Relaxed structures from a DFT study of interstitial O near the interface of SiO2 on the polar faces of 4H-SiC

They can include metastable forms and reference structures, such as a clean host or a free molecule. Learned potentials proposed many of the starting structures, and made any amorphous part.

A periodic cell (C91H8O64Si120), relaxed in r2SCAN:
283
Lattice="11.0972 0 0 -0.4268 11.089 0 -0.8096 0.6209 25.9901" pbc="T T T"
C 4.063 4.638 0.471
C 4.925 1.637 0.599
C 3.171 7.618 0.592
C 10.84 0.101 0.721
C 7.961 1.035 0.683
C 1.881 2.38 0.72
C 7.041 3.901 0.723
C 0.972 5.297 0.709
C 6.166 6.856 0.657
C 8.285 9.007 0.652
C 5.302 9.809 0.731
C 2.31 10.554 0.708
C 10.013 3.046 0.76
C 9.185 6.059 0.794
C 0.176 8.277 0.761
Si 2.755 5.85 1.145
Si 3.622 2.904 1.187
Si 7.043 10.306 1.199
Si 1.446 0.654 1.325
Si 6.6 2.187 1.273
Si 5.742 5.129 1.261
Si 7.856 7.313 1.324
Si 4.884 8.075 1.283
Si 1.885 8.809 1.29
Si 9.98 9.489 1.342
Si 4.029 11.038 1.302
Si 0.604 3.574 1.362
Si 8.739 4.313 1.367
Si -0.225 6.579 1.415
Si 9.627 1.357 1.462
C 6.603 2.176 3.149
C 3.618 2.91 3.109
C 2.75 5.841 3.107
C 7.056 10.293 3.105
C 1.448 0.662 3.201
C 0.618 3.605 3.244
C 8.736 4.355 3.243
C 5.729 5.109 3.169
C 7.874 7.315 3.211
C 4.886 8.057 3.163
C 1.888 8.794 3.174
C 9.998 9.514 3.229
C 4.034 11.034 3.184
C 9.596 1.383 3.302
C -0.224 6.567 3.271
Si 6.226 0.444 3.714
Si 3.153 1.2 3.759
Si 5.311 3.381 3.804
Si 2.341 4.124 3.805
Si 7.437 5.592 3.838
Si 4.451 6.337 3.804
Si 1.493 7.068 3.831
Si 6.59 8.572 3.799
Si 3.594 9.267 3.768
Si 0.615 10.021 3.843
Si 0.203 1.89 3.898
Si 8.294 2.632 3.865
Si 10.444 4.839 3.879
Si 9.579 7.8 3.871
Si 8.724 10.744 3.87
C 6.247 0.439 5.54
C 3.148 1.191 5.642
C 3.588 9.268 5.644
C 5.312 3.373 5.718
C 2.349 4.118 5.729
C 7.439 5.595 5.735
C 4.456 6.349 5.72
C 1.491 7.073 5.736
C 6.584 8.57 5.712
C 0.616 10.025 5.748
C 0.197 1.889 5.781
C 8.288 2.631 5.757
C 10.443 4.844 5.761
C 9.58 7.804 5.758
C 8.716 10.748 5.763
Si 4.06 11.032 5.915
Si 1.486 0.658 6.379
Si 9.569 1.39 6.378
Si 6.57 2.113 6.353
Si 3.623 2.87 6.373
Si 0.641 3.621 6.377
Si 8.724 4.356 6.367
Si 5.727 5.106 6.354
Si 2.764 5.843 6.377
Si -0.219 6.575 6.365
Si 7.857 7.33 6.356
Si 4.881 8.088 6.358
Si 1.907 8.806 6.366
Si 10.003 9.53 6.388
Si 6.986 10.289 6.368
O 4.472 11.159 7.436
C 8.727 4.356 8.25
C 5.723 5.109 8.247
C -0.216 6.58 8.247
C 7.855 7.336 8.24
C 1.484 0.666 8.288
C 9.567 1.39 8.26
C 6.561 2.113 8.275
C 3.621 2.861 8.298
C 0.646 3.622 8.262
C 2.759 5.843 8.284
C 4.878 8.089 8.277
C 1.91 8.804 8.276
C 10.007 9.537 8.28
C 6.986 10.285 8.3
C 4.024 11.019 8.746
Si 6.991 3.85 8.847
Si 9.156 6.115 8.833
Si 7.86 0.916 8.937
Si 1.913 2.395 8.94
Si 10.036 3.104 8.857
Si 4.029 4.603 8.926
Si 1.051 5.345 8.916
Si 6.155 6.833 8.896
Si 3.188 7.572 8.933
Si 0.195 8.3 8.903
Si 8.289 9.055 8.909
Si -0.669 11.27 8.91
Si 2.276 10.508 9.013
Si 4.889 1.702 9.114
Si 5.337 9.747 9.09
C 10.051 3.096 10.725
C 6.987 3.848 10.708
C 9.161 6.121 10.687
C 4.035 4.613 10.845
C 1.051 5.344 10.832
C 6.165 6.827 10.805
C 0.198 8.297 10.803
C 8.302 9.048 10.815
C -0.665 11.279 10.813
C 7.872 0.922 10.862
C 1.914 2.409 10.858
C 3.196 7.575 10.851
C 2.311 10.521 10.888
C 4.89 1.693 11.005
C 5.341 9.753 10.961
Si 8.733 4.357 11.125
Si 5.771 5.09 11.415
Si -0.257 6.563 11.412
Si 7.883 7.301 11.409
Si 10.019 9.546 11.416
Si 1.466 0.682 11.459
Si 9.587 1.428 11.476
Si 6.623 2.178 11.523
Si 0.604 3.623 11.476
Si 2.762 5.848 11.478
Si 4.907 8.04 11.534
Si 1.893 8.793 11.469
Si 7.042 10.276 11.509
Si 3.595 2.922 11.569
Si 4.029 10.999 11.555
C 8.739 4.339 12.852
C 1.475 0.685 13.314
C 5.815 5.079 13.305
C -0.284 6.538 13.317
C 7.902 7.274 13.311
C 1.876 8.791 13.342
C 10.021 9.563 13.292
C 0.565 3.631 13.435
C 2.781 5.858 13.39
C 7.036 10.283 13.39
C 9.59 1.456 13.464
C 6.636 2.18 13.45
C 3.577 2.932 13.523
C 4.919 8.042 13.469
C 4.02 10.98 13.466
Si 7.639 5.441 13.828
Si 8.367 2.886 13.928
Si 10.198 4.8 13.876
Si 1.417 7.068 13.935
Si 9.599 7.819 13.875
Si 0.619 10.048 13.927
Si 6.177 0.426 14.019
Si 3.163 1.153 14.016
Si 0.226 1.882 14.032
Si 5.352 3.414 14.013
Si 4.55 6.29 13.97
Si 6.667 8.524 14.011
Si 8.742 10.783 13.977
Si 2.241 4.201 14.083
Si 3.555 9.211 14.085
C 8.732 4.421 15.18
H 1.248 7.126 15.382
O 9.549 7.949 15.509
O 6.05 0.414 15.632
O 2.954 1.035 15.647
O 5.517 3.623 15.646
O 4.775 6.149 15.601
O 7.002 8.561 15.644
O 0.666 10.219 15.575
O 8.758 10.522 15.61
O 0.426 1.671 15.696
O 1.976 4.489 15.696
O 3.314 8.939 15.699
Si 8.502 9.009 16.171
Si 1.525 0.552 16.264
H 8.718 4.469 16.266
Si 5.174 4.905 16.573
H 10.404 1.764 17.117
Si 2.385 5.128 17.137
O 2.433 6.744 17.147
Si 6.22 0.747 17.187
Si 3.073 8.239 17.155
O 7.447 1.787 17.326
O 3.863 4.555 17.453
O 6.259 5.28 17.704
O 8.762 8.96 17.739
O 4.886 1.461 17.784
O 4.542 8.171 17.814
O 6.08 10.409 17.917
O 1.218 11.508 17.864
O 10.014 1.54 17.975
O 2.09 9.104 18.107
Si 8.601 2.16 18.395
O 1.478 4.565 18.352
O 8.712 3.781 18.531
O 8.94 6.484 18.719
Si 5.571 9.063 18.669
Si 8.384 7.988 18.97
Si 1.468 10.325 18.971
O 6.773 8.065 19.079
Si 4.548 2.213 19.183
O 2.983 2.589 19.306
Si 5.875 5.038 19.302
O 5.475 3.483 19.465
Si 8.697 5.079 19.502
Si 1.87 3.689 19.674
O 0.045 10.013 19.655
O 8.143 1.455 19.78
H 4.829 5.936 19.78
O 4.824 9.54 20.006
O 0.519 2.981 20.223
O 7.229 5.228 20.172
O 2.483 10.668 20.209
O 4.956 1.153 20.325
O 9.035 8.586 20.309
O 9.807 4.874 20.651
Si 4.039 10.755 20.699
Si 10.079 9.7 20.829
O 2.425 4.649 20.886
Si 8.656 1.173 21.279
Si -0.525 3.604 21.308
O 9.247 10.999 21.314
O 9.498 2.487 21.732
O 1.035 6.706 21.733
O -0.231 9.044 22.084
O 7.34 0.927 22.207
Si 1.638 5.26 22.17
O 4.509 10.653 22.247
O 0.402 4.228 22.507
Si 0.186 7.644 22.744
Si 5.618 11.521 23.067
O 9.955 6.806 23.187
O 2.522 5.543 23.496
O 5.224 1.581 23.818
O 1.137 7.908 24.033
O 8.839 4.462 24.072
O 4.074 3.703 24.175
O 3.938 8.173 24.236
O 6.678 8.241 24.222
O 2.614 1.573 24.316
O 9.788 2.038 24.293
O 5.084 5.981 24.271
O 2.386 10.105 24.294
O 8.706 10.375 24.282
O 6.161 10.652 24.304
O -0.007 11.225 24.29
Si 9.587 5.881 24.453
Si 3.676 5.183 24.577
Si 4.058 2.209 24.71
Si 2.443 8.551 24.734
Si 5.328 7.505 24.778
Si 7.324 9.656 24.794
Si 9.629 11.621 24.847
Si 1.494 11.308 24.856
Si 8.811 3.123 25.017
O 7.462 2.137 25.279
O -0.098 5.669 25.268
O 8.537 6.758 25.334
H 0.98 3.024 25.615
H 6.278 4.547 25.619
H 4.45 10.434 25.629
H -0.672 8.841 25.657

A periodic cell (C91H8O64Si120), relaxed in r2SCAN:
283
Lattice="11.0972 0 0 -0.4268 11.089 0 -0.8096 0.6209 25.9901" pbc="T T T"
C 4.065 4.634 0.46
C 4.934 1.647 0.609
C 6.164 6.865 0.65
C 3.171 7.627 0.581
C 10.854 0.11 0.741
C 7.967 1.043 0.699
C 1.889 2.383 0.738
C 7.049 3.882 0.719
C 0.967 5.297 0.679
C 8.281 9.026 0.668
C 5.305 9.825 0.735
C 2.319 10.563 0.721
C 10.018 3.05 0.759
C 9.186 6.062 0.778
C 0.177 8.287 0.765
Si 2.742 5.849 1.106
Si 3.628 2.904 1.206
Si 5.756 5.119 1.224
Si 7.039 10.331 1.219
Si 6.602 2.178 1.313
Si 7.862 7.316 1.305
Si 4.88 8.091 1.274
Si 1.889 8.817 1.292
Si 4.037 11.056 1.313
Si 1.462 0.661 1.357
Si 0.608 3.58 1.36
Si 8.743 4.315 1.361
Si -0.225 6.583 1.403
Si 9.984 9.498 1.354
Si 9.636 1.365 1.471
C 2.726 5.833 3.042
C 3.622 2.905 3.14
C 5.75 5.091 3.11
C 7.043 10.329 3.135
C 1.471 0.668 3.242
C 6.6 2.154 3.206
C 0.618 3.609 3.242
C 8.738 4.357 3.238
C 7.889 7.312 3.182
C 4.88 8.073 3.161
C 1.891 8.805 3.178
C 10 9.521 3.24
C 4.039 11.057 3.186
C 9.606 1.391 3.31
C -0.221 6.572 3.263
Si 4.436 6.286 3.677
Si 6.63 8.587 3.74
Si 6.175 0.434 3.826
Si 3.188 1.186 3.836
Si 5.316 3.39 3.815
Si 2.339 4.129 3.797
Si 7.436 5.596 3.818
Si 1.501 7.072 3.814
Si 3.581 9.339 3.769
Si 0.213 1.897 3.906
Si 8.301 2.636 3.872
Si 10.446 4.845 3.875
Si 9.583 7.803 3.871
Si 0.619 10.026 3.864
Si 8.729 10.755 3.878
C 4.432 6.267 5.511
C 6.625 8.589 5.622
C 3.589 9.34 5.646
C 6.174 0.425 5.728
C 3.191 1.178 5.748
C 5.319 3.39 5.729
C 2.341 4.135 5.722
C 7.435 5.603 5.722
C 1.499 7.077 5.723
C 0.205 1.898 5.786
C 8.299 2.638 5.758
C 10.442 4.854 5.759
C 9.577 7.806 5.763
C 0.629 10.024 5.769
C 8.723 10.758 5.767
Si 4.879 8.043 5.893
Si 5.716 5.14 6.335
Si 1.488 0.668 6.399
Si 9.581 1.4 6.381
Si 6.587 2.147 6.368
Si 3.616 2.904 6.378
Si 0.642 3.634 6.376
Si 8.723 4.37 6.366
Si 2.786 5.864 6.355
Si -0.214 6.583 6.366
Si 7.843 7.332 6.352
Si 1.931 8.79 6.378
Si 10.011 9.532 6.395
Si 7.006 10.279 6.374
Si 4.048 11.024 6.368
O 4.774 7.62 7.413
C 7.836 7.344 8.25
C 1.486 0.672 8.296
C 9.58 1.399 8.258
C 6.581 2.135 8.258
C 3.615 2.9 8.287
C 0.646 3.635 8.26
C 8.727 4.369 8.251
C 5.722 5.142 8.258
C 2.775 5.868 8.296
C -0.21 6.59 8.25
C 1.934 8.794 8.292
C 10.011 9.539 8.287
C 7.01 10.282 8.284
C 4.04 11.021 8.284
C 4.89 8.078 8.725
Si 6.983 3.87 8.845
Si 9.159 6.127 8.836
Si 7.877 0.925 8.917
Si 4.88 1.662 8.94
Si 1.913 2.407 8.93
Si 10.038 3.117 8.856
Si 4.037 4.626 8.94
Si 1.062 5.353 8.918
Si 0.205 8.309 8.91
Si 8.291 9.05 8.921
Si 2.339 10.523 8.932
Si -0.661 11.271 8.915
Si 5.323 9.845 9.02
Si 6.202 6.808 9.057
Si 3.143 7.562 9.088
C 10.048 3.099 10.723
C 6.983 3.847 10.706
C 9.165 6.125 10.694
C 7.878 0.921 10.839
C 1.908 2.411 10.843
C 1.052 5.343 10.84
C 0.192 8.302 10.812
C 8.29 9.044 10.827
C 2.329 10.521 10.831
C -0.668 11.277 10.813
C 4.877 1.652 10.882
C 4.04 4.618 10.861
C 6.2 6.801 10.923
C 5.313 9.801 10.91
C 3.152 7.559 10.96
Si 8.73 4.358 11.125
Si 1.472 0.677 11.432
Si -0.255 6.564 11.421
Si 10.01 9.547 11.422
Si 9.587 1.429 11.467
Si 6.604 2.162 11.47
Si 3.6 2.904 11.523
Si 0.602 3.623 11.473
Si 5.777 5.073 11.462
Si 2.752 5.831 11.526
Si 7.903 7.297 11.461
Si 4.901 8.054 11.544
Si 1.877 8.808 11.489
Si 7.027 10.285 11.491
Si 4.016 11.007 11.527
C 8.734 4.345 12.852
C 1.473 0.681 13.294
C 5.814 5.067 13.338
C -0.284 6.537 13.33
C 10.014 9.564 13.297
C 6.617 2.174 13.412
C 0.564 3.628 13.432
C 2.78 5.849 13.426
C 7.915 7.274 13.354
C 1.864 8.806 13.358
C 7.026 10.283 13.377
C 4.012 10.985 13.445
C 9.584 1.456 13.451
C 3.58 2.918 13.493
C 4.92 8.056 13.48
Si 7.639 5.436 13.849
Si 8.356 2.879 13.907
Si 10.196 4.793 13.878
Si 1.416 7.072 13.948
Si 9.607 7.822 13.901
Si 0.609 10.056 13.933
Si 6.167 0.428 14.001
Si 3.157 1.15 13.999
Si 0.223 1.879 14.018
Si 5.343 3.401 14.013
Si 4.553 6.292 13.985
Si 6.669 8.53 14.024
Si 8.732 10.785 13.968
Si 2.243 4.186 14.087
Si 3.549 9.221 14.087
C 8.727 4.399 15.181
H 1.239 7.139 15.393
O 9.565 7.971 15.533
O 6.045 0.43 15.616
O 2.95 1.039 15.631
O 5.495 3.6 15.649
O 4.788 6.151 15.614
O 0.653 10.231 15.579
O 8.748 10.539 15.604
O 0.425 1.677 15.683
O 1.984 4.457 15.706
O 7.006 8.578 15.655
O 3.311 8.949 15.702
Si 8.506 9.03 16.18
Si 1.523 0.562 16.26
H 8.713 4.434 16.267
Si 5.176 4.893 16.574
H 10.396 1.77 17.103
Si 2.387 5.121 17.137
O 2.433 6.738 17.135
Si 6.214 0.751 17.175
Si 3.067 8.237 17.154
O 7.443 1.788 17.323
O 3.867 4.558 17.462
O 6.269 5.262 17.701
O 8.763 8.984 17.749
O 4.882 1.465 17.778
O 4.534 8.169 17.817
O 6.068 10.41 17.9
O 1.225 11.514 17.86
O 10.012 1.543 17.963
O 2.078 9.099 18.104
Si 8.6 2.162 18.39
O 1.477 4.566 18.354
O 8.715 3.784 18.526
O 8.941 6.492 18.714
Si 5.568 9.064 18.661
Si 8.385 7.996 18.968
Si 1.466 10.327 18.966
O 6.773 8.069 19.068
Si 4.548 2.212 19.18
O 2.983 2.588 19.306
Si 5.88 5.034 19.299
O 5.477 3.481 19.469
Si 8.7 5.084 19.495
Si 1.87 3.688 19.673
O 0.042 10.022 19.653
O 8.148 1.458 19.777
H 4.835 5.936 19.772
O 4.832 9.542 20.003
O 0.52 2.978 20.222
O 7.233 5.229 20.168
O 2.485 10.664 20.203
O 4.957 1.151 20.32
O 9.034 8.589 20.311
O 9.812 4.877 20.642
Si 4.041 10.754 20.695
Si 10.079 9.705 20.828
O 2.426 4.648 20.885
Si 8.656 1.177 21.278
Si -0.526 3.606 21.305
O 9.246 11.003 21.316
O 9.497 2.492 21.732
O 1.04 6.708 21.73
O -0.228 9.048 22.08
O 7.338 0.932 22.204
Si 1.638 5.261 22.168
O 4.511 10.654 22.244
O 0.399 4.232 22.504
Si 0.186 7.646 22.739
Si 5.618 11.524 23.064
O 9.953 6.805 23.172
O 2.523 5.539 23.493
O 5.223 1.579 23.82
O 1.137 7.915 24.028
O 8.823 4.458 24.066
O 4.097 3.708 24.169
O 3.939 8.189 24.226
O 6.683 8.255 24.232
O 2.619 1.59 24.334
O 9.781 2.04 24.3
O 5.083 5.994 24.27
O 2.384 10.12 24.295
O 8.713 10.383 24.302
O 6.165 10.662 24.304
O 0 11.239 24.302
Si 9.579 5.876 24.434
Si 3.68 5.183 24.571
Si 4.069 2.22 24.718
Si 2.443 8.565 24.726
Si 5.326 7.52 24.772
Si 7.325 9.672 24.806
Si 1.499 11.324 24.869
Si 9.637 11.63 24.864
Si 8.805 3.126 25.02
O -0.11 5.651 25.247
O 7.456 2.143 25.295
O 8.54 6.76 25.319
H 0.994 3.014 25.633
H 6.292 4.47 25.616
H 4.462 10.461 25.633
H -0.671 8.859 25.66

A periodic cell (C91H8O64Si120), relaxed in r2SCAN:
283
Lattice="11.0972 0 0 -0.4268 11.089 0 -0.8096 0.6209 25.9901" pbc="T T T"
C 4.055 4.611 0.49
C 4.926 1.612 0.632
C 3.165 7.601 0.616
C 7.956 1.015 0.72
C 1.879 2.357 0.743
C 0.964 5.277 0.709
C 6.153 6.839 0.687
C 8.271 9.003 0.689
C 2.313 10.536 0.745
C 10.845 0.087 0.75
C 10.007 3.026 0.77
C 7.03 3.863 0.756
C 9.177 6.042 0.802
C 0.178 8.265 0.792
C 5.298 9.791 0.771
Si 3.619 2.874 1.217
Si 2.744 5.828 1.151
Si 6.592 2.15 1.33
Si 5.735 5.102 1.273
Si 7.848 7.297 1.339
Si 4.871 8.06 1.321
Si 1.891 8.795 1.331
Si 7.029 10.297 1.256
Si 4.029 11.02 1.347
Si 1.454 0.636 1.365
Si 0.598 3.554 1.366
Si 8.732 4.292 1.375
Si -0.231 6.561 1.421
Si 9.977 9.476 1.366
Si 9.627 1.34 1.481
C 3.612 2.871 3.144
C 2.737 5.813 3.101
C 1.462 0.643 3.246
C 6.592 2.124 3.218
C 0.608 3.582 3.244
C 8.729 4.332 3.249
C 5.726 5.078 3.17
C 7.869 7.295 3.223
C 4.871 8.042 3.209
C 1.9 8.782 3.222
C 9.993 9.497 3.249
C 7.029 10.288 3.178
C 4.031 11.013 3.227
C 9.595 1.363 3.318
C -0.228 6.548 3.276
Si 6.167 0.405 3.847
Si 3.178 1.153 3.844
Si 5.303 3.354 3.821
Si 2.329 4.095 3.799
Si 7.431 5.569 3.84
Si 4.436 6.296 3.789
Si 1.491 7.048 3.837
Si 6.588 8.55 3.823
Si 0.204 1.869 3.907
Si 8.293 2.609 3.879
Si 10.439 4.82 3.879
Si 9.575 7.781 3.878
Si 3.601 9.287 3.854
Si 0.612 10.002 3.872
Si 8.72 10.727 3.89
C 6.17 0.4 5.743
C 3.179 1.146 5.748
C 5.305 3.339 5.721
C 2.325 4.087 5.707
C 7.432 5.573 5.735
C 4.433 6.272 5.68
C 1.488 7.051 5.735
C 6.581 8.548 5.728
C 0.196 1.869 5.783
C 8.294 2.612 5.763
C 10.437 4.829 5.759
C 9.576 7.787 5.762
C 3.608 9.288 5.757
C 0.616 10.005 5.768
C 8.716 10.734 5.774
Si 5.722 5.06 6.337
Si 4.865 7.993 6.284
Si 1.479 0.643 6.401
Si 9.578 1.376 6.381
Si 6.586 2.116 6.374
Si 3.601 2.869 6.37
Si 0.627 3.6 6.372
Si 8.723 4.344 6.368
Si 2.737 5.797 6.36
Si -0.223 6.56 6.365
Si 7.854 7.309 6.355
Si 1.907 8.777 6.384
Si 10.003 9.512 6.398
Si 7.003 10.266 6.396
Si 4.045 11.019 6.391
C 4.781 7.64 8.102
C 8.731 4.352 8.247
C 5.728 4.994 8.216
C -0.222 6.574 8.243
C 7.84 7.325 8.232
C 1.487 0.647 8.294
C 9.598 1.395 8.255
C 6.595 2.109 8.265
C 3.587 2.894 8.271
C 0.621 3.595 8.251
C 2.676 5.744 8.254
C 1.926 8.781 8.274
C 10 9.524 8.285
C 7.048 10.331 8.294
C 4.034 11.12 8.288
Si 7.006 3.82 8.84
Si 9.155 6.117 8.828
Si 6.178 6.674 8.847
Si 7.923 0.951 8.927
Si 4.865 1.725 8.945
Si 1.898 2.388 8.925
Si 10.037 3.102 8.855
Si 4.007 4.591 8.909
Si 1.009 5.301 8.909
Si 3.102 7.429 8.878
Si 0.198 8.298 8.902
Si 8.276 9.046 8.925
Si 2.361 10.518 8.932
Si -0.657 11.257 8.915
O 4.9 8.688 9.037
Si 5.399 10.188 9.103
C 10.056 3.116 10.718
C 6.988 3.871 10.692
C 9.159 6.14 10.677
C 6.16 6.845 10.746
C 7.904 0.967 10.845
C 1.907 2.424 10.835
C 4.03 4.633 10.82
C 1.045 5.352 10.822
C 3.184 7.566 10.792
C 0.195 8.312 10.794
C 8.287 9.074 10.82
C 2.35 10.544 10.822
C -0.661 11.289 10.81
C 4.876 1.709 10.883
C 5.355 9.97 10.971
Si 8.734 4.375 11.113
Si 1.481 0.691 11.425
Si 5.764 5.119 11.39
Si -0.258 6.578 11.403
Si 7.871 7.319 11.387
Si 4.909 8.135 11.383
Si 1.908 8.811 11.415
Si 10.017 9.559 11.413
Si 9.605 1.455 11.474
Si 6.612 2.198 11.471
Si 3.594 2.938 11.514
Si 0.605 3.639 11.468
Si 2.761 5.864 11.461
Si 7.063 10.348 11.524
Si 4.016 11.081 11.557
C 8.742 4.362 12.838
C 1.482 0.704 13.286
C 5.815 5.108 13.271
C -0.283 6.557 13.306
C 7.898 7.296 13.288
C 1.887 8.819 13.293
C 10.025 9.582 13.286
C 6.622 2.205 13.405
C 0.568 3.65 13.424
C 2.784 5.885 13.366
C 4.926 8.093 13.38
C 7.05 10.321 13.393
C 9.592 1.479 13.455
C 3.58 2.955 13.478
C 4.011 11.03 13.459
Si 7.636 5.465 13.806
Si 8.359 2.907 13.903
Si 10.197 4.819 13.866
Si 4.558 6.339 13.916
Si 1.424 7.1 13.903
Si 9.597 7.837 13.86
Si 0.631 10.068 13.9
Si 6.175 0.461 14.002
Si 3.159 1.189 14.005
Si 0.229 1.9 14.014
Si 5.347 3.446 13.975
Si 6.664 8.555 13.976
Si 3.565 9.242 14.036
Si 8.752 10.805 13.979
Si 2.247 4.227 14.057
C 8.719 4.438 15.163
H 1.26 7.176 15.35
O 9.536 7.957 15.493
O 0.692 10.236 15.548
O 6.059 0.462 15.614
O 2.943 1.089 15.636
O 5.511 3.659 15.607
O 4.794 6.199 15.552
O 6.992 8.585 15.614
O 8.769 10.537 15.61
O 0.414 1.678 15.677
O 1.985 4.51 15.673
O 3.334 8.959 15.655
Si 1.523 0.573 16.248
H 8.697 4.482 16.249
Si 8.492 9.021 16.154
Si 5.183 4.952 16.528
H 10.387 1.759 17.11
Si 2.393 5.16 17.109
O 2.436 6.776 17.107
Si 3.083 8.268 17.116
Si 6.223 0.765 17.175
O 7.439 1.813 17.335
O 3.877 4.603 17.416
O 6.271 5.312 17.665
O 8.756 8.963 17.722
O 1.632 0.434 17.849
O 4.879 1.455 17.776
O 4.547 8.196 17.787
O 6.096 10.421 17.884
O 10.006 1.54 17.972
O 2.101 9.134 18.072
O 1.494 4.604 18.335
Si 8.6 2.169 18.402
O 8.722 3.789 18.537
Si 5.578 9.082 18.645
O 8.946 6.493 18.716
Si 8.384 7.997 18.957
Si 1.472 10.34 18.953
O 6.772 8.078 19.065
Si 4.547 2.231 19.164
O 2.982 2.617 19.279
Si 5.873 5.06 19.259
O 5.479 3.503 19.416
Si 8.693 5.091 19.502
Si 1.873 3.719 19.654
H 4.822 5.953 19.734
O 0.06 10.011 19.656
O 8.146 1.461 19.788
O 4.837 9.576 19.979
O 7.216 5.247 20.148
O 0.515 3.015 20.194
O 2.492 10.688 20.186
O 4.95 1.189 20.325
O 9.037 8.597 20.295
O 9.789 4.884 20.666
Si 4.046 10.781 20.683
Si 10.087 9.699 20.826
O 2.43 4.661 20.881
Si 8.665 1.173 21.286
Si -0.524 3.613 21.3
O 9.257 10.999 21.316
O 9.516 2.485 21.733
O 1.042 6.705 21.75
O -0.237 9.032 22.086
O 7.351 0.928 22.22
Si 1.646 5.256 22.175
O 4.516 10.663 22.23
O 0.408 4.224 22.502
Si 0.181 7.636 22.757
Si 5.622 11.515 23.071
O 9.952 6.79 23.195
O 2.528 5.523 23.505
O 5.223 1.564 23.835
O 8.827 4.44 24.086
O 1.127 7.903 24.051
O 4.079 3.682 24.204
O 9.768 2.012 24.307
O 5.081 5.965 24.303
O 3.929 8.154 24.258
O 6.671 8.227 24.266
O 2.387 10.094 24.323
O 8.704 10.354 24.322
O 6.156 10.636 24.305
O -0.005 11.211 24.323
O 2.615 1.558 24.352
Si 9.581 5.86 24.458
Si 3.672 5.162 24.597
Si 4.064 2.188 24.74
Si 5.317 7.491 24.809
Si 2.436 8.539 24.758
Si 7.311 9.65 24.826
Si 1.495 11.294 24.892
Si 9.629 11.604 24.876
Si 8.796 3.1 25.032
O 7.448 2.113 25.312
O -0.104 5.642 25.27
O 8.538 6.742 25.343
H 0.986 2.987 25.637
H 6.257 4.469 25.652
H -0.651 8.841 25.686
H 4.456 10.421 25.669
